1. 1T-hafnium(IV) sulfide, sheared by +1.12% between the [1-100] and [11-20] axes: optB88-vdW lowest optical phonon at the zone centre (negative if imaginary) 135.7 cm⁻¹
2. rhombohedral CdPbSeTe in R3m, -1.6% uniaxial deformation along [0001]: PET-OMat-S (machine-learned potential) lowest optical phonon at the zone centre (negative if imaginary) 46.26 cm⁻¹
3. 1T-HfSe2 in P-3m1: LDA lowest optical phonon at the zone centre (negative if imaginary) 98.01 cm⁻¹
4. tetragonal PdHf2 in I4/mmm: GGA-PBEsol lowest optical phonon at the zone centre (negative if imaginary) 114.8 cm⁻¹
5. orthorhombic lead metastannate in Amm2: GGA-PBE lowest optical phonon at the zone centre (negative if imaginary) -59.25 cm⁻¹
6. trigonal ordered CdSe0.5Te0.5 in P3m1: LAK lowest optical phonon at the zone centre (negative if imaginary) -45.97 cm⁻¹
7. cubic VZn4N4 in P-43m: MACE-MPA-0 (machine-learned potential) lowest optical phonon at the zone centre (negative if imaginary) -38.71 cm⁻¹
8. tetragonal ordered Hg0.5Zn0.5Te in P-4m2, -3% uniaxial deformation along [001]: PET-OMat-S (machine-learned potential) lowest optical phonon at the zone centre (negative if imaginary) 31.16 cm⁻¹
9. monoclinic ordered InP0.5As0.5 in Pm: GFN1-xTB (tight binding) lowest optical phonon at the zone centre (negative if imaginary) 11.12 cm⁻¹
10. In2GaAlO6 in P-6m2, at 8 GPa: SevenNet-l3i5 (machine-learned potential) lowest optical phonon at the zone centre (negative if imaginary) 88.01 cm⁻¹
11. trigonal zinc silicon nitride in P3m1, -1% uniaxial deformation along [0001]: GGA-PBEsol lowest optical phonon at the zone centre (negative if imaginary) 160.9 cm⁻¹
12. monoclinic Ga2YN3 in C2/c: PET-OMat-S (machine-learned potential) lowest optical phonon at the zone centre (negative if imaginary) -196.9 cm⁻¹
13. ordered W0.5Mo0.5Te2, atomically thin sheet, -0.8% equibiaxial in-plane strain: LDA lowest optical phonon at the zone centre (negative if imaginary) 76.55 cm⁻¹
14. WZr2SnS8 in C2/m: PET-OMAD-S (machine-learned potential) lowest optical phonon at the zone centre (negative if imaginary) 48.76 cm⁻¹
15. 2H-Si0.5Ge0.5, -1.6% isotropic strain within the (0001) plane: GGA-PBEsol lowest optical phonon at the zone centre (negative if imaginary) 68.46 cm⁻¹
16. Pt2Si in I4/mmm, +2.4% biaxial strain in the (110) plane: GGA-PBEsol lowest optical phonon at the zone centre (negative if imaginary) 121.2 cm⁻¹